Calculated properties

At the r²SCAN+rVV10 level, the band of the skeletal bend at Mo bonded to Cl, two O and S (one mode per cell) at the reacting site after the step S-H* + MoO2Cl2 → S-MoO2Cl* + HCl on zinc-blende ZnS(110) with 1 ML of H2S (one per surface Zn), one-third dissociated into SH and H (1.2 nm² cell) (remark: the product may have lower forms) shows a share of the assigned vibration in the band of 78 %.
At the PBEsol on r²SCAN+rVV10 geometries level, a free-standing (111) slab of monoclinic (P21/c) Hf0.5Zr0.5O2 with 6 cation layers (Hf and Zr in alternate planes, bare, doped with 1 Ti for Hf per 49 Å² cell, dopants in the outermost cation layer) (remark: not checked against measurements) shows a solution energy E_sol referenced to rutile-phase TiO2 and monoclinic HfO2 of -0.126 eV per Ti and a change in vacuum-level offset upon doping (face nearer the dopants minus far face) of 0.23 eV.
At the rev-vdW-DF2//r²SCAN+rVV10 level, the reaction O-Co(MeCp)* + H2O → O-Co(OH)* + MeCpH (co-reactant's ligand exchange; following O-H* + Co(MeCp)2 → O-Co(MeCp)* + MeCpH; the grafted Co is bonded to one O and one OH of the surface) on α-cristobalite SiO2(101) surface with a single-silanol density of 4.9 nm⁻² (1.63 nm² cell) (remark: not checked against measurements; the reference surface relaxed to a lower form) shows an E_ads before reaction (negative = bound) of -1.28 eV, an E_rxn (separated products vs. separated reactants) of 0.73 eV, a reaction energy ΔE, separated reactants → separated products, at the most favorable site found of 0.70 eV, a reaction energy from separated reactants to adsorbed products, before desorption of -0.43 eV and a desorption energy of the volatile product of 1.15 eV.
At the DFT-PBEsol level, diffusive transport of boron along the Σ3[1-10](111) symmetric tilt GB in rhodium (fcc) (remark: the same calculation in r2SCAN missed its lab check) shows a diffusion barrier of interstitial B along [1-10] of 1.81 eV and a diffusion barrier of interstitial B along [11-2] of 1.81 eV.
At the DFT-PBEsol level, an ordered alloy with Y on 1 of 4 Al sites in AlN (space group P63mc) (wurtzite structure, neutral Al3YN4 cell of symmetry P3m1, Y fills whole (0001) planes, in tension along [0001], other stresses relaxed) (remark: the cell distorts with no load, and only one orientation of that was followed; a plane has slipped, so the cell is no longer wurtzite) shows a σ_true at 14.1% tensile strain of 32.8 GPa.
At the r²SCAN on r²SCAN+rVV10 geometries level, the reaction B-O + HBr → B-Br + H-O of one molecule with one B-O bond in borophosphosilicate glass with three B and two P to 14 Si (modelled as Si28B6P4O75) (at one 1.38 Å bond picked for a low transition state, with the attacked B bonded to 3 O, and the leaving O to 1 B and 1 Si at an angle of 127° to the bond) (remark: barely checked against measurements; the glass is a bond-switching model; probably about 0.2 eV too low, to judge by coupled cluster on molecules) shows an energy of the transition state with respect to the separated reactants (free molecule and glass) of 1.00 eV and an activation barrier ΔE‡ referenced to the molecule's most stable precursor state at the bond of 1.23 eV.
According to DFT-r2SCAN, vacancy-assisted Cr migration in titanium trialuminide (space group I4/mmm, No. 139) (starting from Cr on Al's site and a vacancy of Al, whose lowest pair has Cr moved to Ti's site) has a net atomic charge of Cr from Bader analysis, lowest-energy state of -0.08 e, a m_Cr, lowest-energy state of 2.93 Bohr magnetons, a ΔV_rel (ground state) of -2.7 Å^3, a nearest chromium-aluminum separation in the lowest-energy state of 2.63 Å and a nearest chromium-titanium separation in the lowest-energy state of 2.72 Å.
At the r²SCAN+rVV10//rev-vdW-DF2 level, the reaction CCHCHCHCC* → CCHCHCHC* + C* on Al/Ru-terminated RuAl(110) (remark: not checked against measurements; the slab's lower magnetic state isn't used) shows a ΔEr (each adsorbed species calculated separately) of -0.73 eV.
At the r²SCAN+rVV10 level, the etch step (*Ge)(*Si)(*SiF)GeF + F2(g) → (*Ge)(*SiF)GeF2 + *SiF (F2 breaking the Ge-Si back bond) on dimerized Si0.5Ge0.5(100)-(2×1) with all dimer atoms singly capped by fluorine (at the Ge that starts bonded to F at 1.75, Si at 2.40, Si at 2.47 and Ge at 2.44 Å, whose 2.40 Å bond breaks, 1.22 nm² cell) (remark: not checked against measurements; one random arrangement of the alloy) shows a reaction energy from separated reactants to product of -6.46 eV.
According to r²SCAN with semicore states, an O atom (bonded to 3 Ga at 1.85 to 1.92 Å) in gallium zinc oxide (amorphous, 2 Ga per 1 Zn) (defect-free, quenched sample 7) (remark: such values missed their lab check; a learned potential made the glass) has a ¹⁷O QCC (C_Q) of 6.62 MHz.
At the PBEsol on HSE06 geometries level, a pair made of an Al vacancy and a Zn-on-Al substitution in α-alumina (space group R-3c, No. 167) (charge -2, spin 1, about C1 symmetry, nucleus: O with 4 Al at 1.85 to 2.08 Å, 2.29 Å from the atom with the most spin) shows an isotropic ¹⁷O HFCC of -11.7 MHz, an A_dip(¹⁷O) (A∥ = A_iso + 2A_dip) of -10.9 MHz, a CQ(¹⁷O) of 3.08 MHz and a ∫(ρ↑ − ρ↓) dV over the atom's Voronoi cell of 0.133 electrons.
According to optB88-vdW//rev-vdW-DF2, the reaction MoH2Cp2* → MoHCp2* + H* on Mo(110) precovered with 10.3 CO per nm² (1.75 nm² cell) (remark: the same calculation in rev-vdW-DF2 missed its lab check on clean surfaces' barriers; an adsorbate's ring lies on the surface, and has nearly left its metal; an adsorbed state may be short-lived) has an energy barrier for the surface reaction from the adsorbed initial state of 0.73 eV.
At the LAK on r²SCAN geometries level, an O atom (of a hydroxyl; neighbours Ga at 1.91 Å (which has 4 O), Ga at 1.94 Å (5 O); H at 0.970 Å; 0.97 Å from the defect) at interstitial H (charge +1; as a hydroxyl; nearest metals Ga at 2.4 Å, Ga at 2.5 Å, Ga at 2.9 Å, Ga at 3.0 Å and Ga at 3.0 Å) in gallium zinc oxide (amorphous, 5 Ga per 1 Zn) (remark: such values missed their lab check; a learned potential made the glass) shows a ¹⁷O QCC (C_Q) of 7.97 MHz and an EFG tensor asymmetry of 0.73.
According to DFT-HSE06, a pair made of a Ti-on-Hf substitution and a Mg-on-Hf substitution in HZO (space group Pc, No. 7) (an ordered alloy, in its lowest form at each charge) (remark: its two charges lie on unlike sites or axes; not checked against measurements) has a CTL (0/-2) referenced to the valence band edge, cell volume changed hydrostatically by -1.5% of 1.159 eV, a CTL (0/-2) referenced to the valence band edge, cell volume changed hydrostatically by +1.5% of 1.136 eV, a thermodynamic transition level ε(0/-2) relative to the valence band maximum under -2% biaxial strain in the (001) plane of 1.143 eV, a thermodynamic transition level ε(0/-2) relative to the valence band maximum under +2% biaxial strain in the (001) plane of 1.162 eV, a Fermi level above EV at which the stable charge state changes between 0 and -2, at -1% strain under uniaxial stress along [100] of 1.137 eV and a Fermi level above EV at which the stable charge state changes between 0 and -2, at +1% strain under uniaxial stress along [100] of 1.153 eV.
At the ωB97M-V/SMD//B3LYP-D4 level, the intermediate in the aqueous cleavage of the Si-O bond of Si(CH3)F2-OSiH3 (a cluster model of a low-k organosilicate) by water (3 further explicit waters, in pure water, associative path; at this point: adduct) shows a Wiberg bond order between the central Si and the leaving O of 0.71, an IAO charge on the central Si atom of 1.88 e and a leaving-oxygen IAO charge of -1.02 e.
At the optB88-vdW//rev-vdW-DF2 level, the reaction Ru(dmpd)2* → Ru(dmpd)* + dmpd* on Ru(0001) precovered with 5.0 O per nm² (1.59 nm² cell, dmpd: 2,4-dimethylpentadienyl) (remark: the same calculation in rev-vdW-DF2 missed its lab check on clean surfaces' barriers; the clean surface's value is doubtful; the clean surface was searched harder than the layer; DFT didn't follow the whole path; it binds differently on the clean surface) shows a ΔEa,app (covered − clean), with gas-phase reference states of 0.45 eV.
At the HSE06 ΔSCF on r²SCAN geometries level, an In atom (neighbours O at 2.01, 2.14, 2.15 and 2.28 Å; H at 1.75 Å; nearest metal Ga at 2.97 Å; 1.75 Å from the defect) at an O vacancy with one H 2.7 Å away (charge -1; as H on metal; the missing O was bonded to 4 In; the metals nearest to the vacant site are In at 1.9 Å, In at 2.3 Å, In at 2.6 Å, In at 2.7 Å and In at 2.8 Å) in amorphous In-Ga-Zn-O (In:Ga:Zn = 3:1:1) (remark: not checked against measurements; a learned potential made the glass; it may ionize in a larger cell; metals trap two of the electrons, and in HSE06 such forms are almost never as stable as charge +1; without the cell's charged background, about 0.2 eV higher per unit of positive charge) shows a ΔBE(In 3d) relative to the In mean in the defect-free film of -0.32 eV.
At the ωB97M-V/C-PCM//B3LYP-D4 level, Si–N bond cleavage by H3PO4 together with H3O⁺ in the silicon nitride cluster model Si(OH)F2-NHSiH3 in aqueous solution (3 further explicit waters, etchant at 1 mol/L, its parts already together, associative path) (remark: this method missed its lab check) shows a Gibbs free energy of the reactant complex relative to the separated reactants at 25 °C of 39.8 kJ mol⁻¹, a free energy of the Si–O bond-forming transition state TS1 relative to the isolated reactants at 25 °C of 63.0 kJ mol⁻¹, a ΔG(INT1, adduct) at 25 °C relative to separated reactants of 49.6 kJ mol⁻¹, a ΔG‡(TS2, H transfer) measured from the separated reactants at 25 °C of 65.4 kJ mol⁻¹, a relative Gibbs energy of the adduct INT2 (25 °C, separated reactants as zero) of 10.8 kJ mol⁻¹ and a Gibbs free energy change from the separated reactants to the product complex at 25 °C of -37.7 kJ mol⁻¹.
According to DFT-r2SCAN, a Ga atom (bonded to 5 O; 4.00 Å from the defect) at an O vacancy with one H 2.1 Å away (charge -1; as H on metal; the missing O was bonded to 3 Ga; the metals nearest to the vacant site are Ga at 1.4 Å, Ga at 1.6 Å, Ga at 2.2 Å, Ga at 3.2 Å and Ga at 3.6 Å) in Ga2O3 (amorphous) (remark: not checked against measurements; a learned potential made the glass; metals trap two of the electrons; without the cell's charged background, about 0.2 eV higher per unit of positive charge; with the core hole its sign may differ) has an initial-state Ga 1s binding energy relative to the average for gallium in the defect-free film of -0.54 eV and an initial-state gallium 1s core-electron binding energy minus that of the same atom without the defect of 0.01 eV.
At the HSE06 on r²SCAN geometries level, an In atom (bonded to 5 O; 2.74 Å from the defect) at an O vacancy holding one H (charge +1; as H on metal; the missing O was bonded to 3 In and 1 Ga; nearest metals In at 2.0 Å, In at 2.4 Å, Ga at 2.5 Å, In at 2.6 Å and In at 2.8 Å) in amorphous In-Ga oxide (In:Ga = 3:1) (remark: such values missed their lab check, which had only other elements; a learned potential made the glass; includes a lasting rearrangement of the glass; the sign means little, as η is near 1) shows a C_Q(¹¹⁵In) of 158 MHz.
According to DFT-r2SCAN, wurtzite ZnS with Cd on 8.33% of the cation sites (stress-free, one quasi-random Zn44Cd4S48 cell, uniform polarization reversal through the layered hexagonal structure) (remark: not checked against measurements) has a ferroelectric switching barrier of 332.5 meV per formula unit, a ΔE(reversed − initial), same dopant site occupancy of 0.0 meV per formula unit and a spontaneous polarization Ps (half the switched charge along c) of 62.5 μC/cm2.
According to ωB97M-V/SMD//B3LYP-D4, the first transition state in the aqueous cleavage of the Si-Si bond of Si(OH)-Si at a corner of a ten-atom cage cut from silicon and capped with H, as on a (111) face (a cluster model of silicon) by NH2O⁻ (3 further explicit waters, etchant at 1 mol/L, associative path; at this point: Si-O forms and H transfer) has a Si(central)–Si(leaving) Wiberg index of 0.74, an IAO charge on the central Si atom of 0.75 e, a leaving-silicon IAO charge of 0.03 e and a forming-bond Si–O Wiberg index of 0.32.
According to a mean-field microkinetic model on RPBE//rev-vdW-DF2 (worse than guessing on published processes), thermal ALD of Mo5Si3 on Si-terminated Mo5Si3(110) from MoF6, then SiH3N(CH3)2 (doses: 10 Pa for 2 s then 100 Pa for 10 s, with 5 s purges) (remark: this model missed its lab check; some by-products' volatility is assumed; saturation is unsure, as dense layers rebuild the surface; self-limited growth, off the film's composition; the amount may depend on the film's assumed reach; not yet steady) has a net Mo GPC at 400 °C of 1.9 atoms/nm² and a net Si GPC at 400 °C of 3.7 atoms/nm².
According to optB86b-vdW on r²SCAN geometries, a Ta-on-Al substitution in TiAlN2 (space group I41/amd, No. 141) (an ordered alloy) (remark: not checked against measurements) has a defect formation energy of dissolved Ta, chemical potentials fixed by bulk Ta and bulk Al of -0.19 eV.
According to DFT-PBEsol, a random distribution of interstitial oxygen in cobalt aluminide (space group Pm-3m, No. 221) (6.1 per 100 lattice sites, begun with parallel moments) (remark: the interstitials may not be on their most stable site; not fully relaxed) has a typical dNN(O–O) of 3.43 Å, a typical dNN(O→Al) of 1.87 Å, a typical dNN(O→Co) of 1.85 Å, a typical dNN(Al–Al) of 2.78 Å, a typical dNN(Al→Co) of 2.37 Å and a typical dNN(Co–Co) of 2.78 Å.
At the CCSD(T)//ωB97X-D3(BJ) level, the vapor-phase conversion of Co(CO)3 into CoH(CH3)(CO)3 via CH4 oxidative addition (remark: the same calculation in ωB97M-V missed its lab check on activation energies; a large T1 diagnostic; its basis overbinds saddles with such heavy atoms, so the barrier is probably too low) shows an activation enthalpy ΔH‡ at 298 K for the doublet pathway from isolated reactants of 53.8 kJ mol⁻¹.
According to DFT-HSE06, Mg on Hf's site next to Sc on Hf's site in HfO2 (space group Pca21) (charge 0, spin 1/2, about C1 symmetry, nucleus: O with 2 Hf at 2.05 to 2.07 Å and 1 Sc at 2.16 Å, 2.67 Å from the atom with the most spin) (remark: a lower, rearranged state exists; the electron may be partly the host's own) has a smallest-magnitude principal value of the ¹⁷O hyperfine tensor of 0.96 MHz, a principal component of A(¹⁷O) with the second-largest magnitude of 1.19 MHz, a largest-magnitude principal value of the ¹⁷O hyperfine tensor of -23.9 MHz and a core correction A1c to the ¹⁷O Fermi-contact hyperfine coupling of 6.89 MHz.
At the DFT-HSE06 level, a C vacancy with added 3 H near the interface of SiO2 on the polar faces of 4H-SiC (3.8 Å into the 4H-SiC from interface 1, the Si face, (0001), of 4H-SiC against SiO2) (remark: one site in one model; not checked against measurements) shows a binding energy (positive if bound) relative to 3 free H atoms (Fermi level at the CBM of 4H-SiC) of 6.76 eV.
According to DFT-HSE06, a pair made of a Li interstitial defect and a Ca-on-Ga substitution in alpha-gallium nitride (in its lowest form at each charge) (remark: not checked against measurements) has a hydrostatic strain-induced shift in formation energy for charge state q = +1 at ΔV/V = -1.5%, with EF at the valence band maximum of 272 meV, a hydrostatic strain-induced shift in formation energy for charge state q = +1 at ΔV/V = +1.5%, with EF at the valence band maximum of -269 meV, a strain-induced shift in formation energy under -2% in-plane biaxial strain on (001), q = +1, EF = E_VBM of 710 meV, a strain-induced shift in formation energy under +2% in-plane biaxial strain on (001), q = +1, EF = E_VBM of -576 meV, a change in defect formation energy at -1% strain under uniaxial stress along [100] for charge state +1, most favorable orientation, Fermi level at the VBM of 136 meV and a change in defect formation energy at +1% strain under uniaxial stress along [100] for charge state +1, most favorable orientation, Fermi level at the VBM of -98 meV.
According to PBEsol on r²SCAN geometries, interstitial Ge in TiTaN2 (space group I41/amd) (an ordered alloy) (remark: not checked against measurements; it pushes an atom of N off its site) has an E_sol(Ge) vs. bulk Ge of 9.56 eV.
At the r²SCAN ΔSCF on r²SCAN+rVV10 geometries level, an N atom (bonded to H and 2 C, and to Ir of the surface) of intact adsorbed HNEt2 on Ir(111) (clean surface) (coverage 0.98 per nm²) (remark: its lab check passed, but had no case like this) shows a N 1s core-level binding energy (CLBE, Fermi-level reference, aligned to one measured peak) of 399.61 eV.
According to r²SCAN+rVV10//rev-vdW-DF2, SiH3Cl* → SiH2Cl* + H* on F-precovered, Si-terminated tetragonal WSi2(112) (12.1 F/nm²) (1.24 nm² cell) (remark: not checked against measurements; the surface itself rearranges; an adsorbed state may be short-lived; the layer rearranges into a higher form than its reference, and a lower one may exist; the layer has a lower arrangement that the search missed; the search may have missed a lower arrangement of the layer; may include a further rebuilding of the surface) has a ΔEr (each adsorbed species calculated separately) of -0.54 eV.